DFT results

Crystal; Case; Method; Lateral strain ε_lat (in-plane) [%]
As2 Se3; atomically thin sheet, -0.8% uniaxial strain along a shortest lattice vector; PBEsol; 0.197
ordered In0.75Ga0.25Se; atomically thin sheet, +4.8% uniaxial strain in its plane, at right angles to a shortest lattice vector; PBE; -1.042
Al1 Se1; atomically thin sheet, +0.75% uniaxial strain along a shortest lattice vector; r2SCAN; -0.061
HfVSe4; sheet, +1% uniaxial strain along a shortest lattice vector; PBEsol; -0.191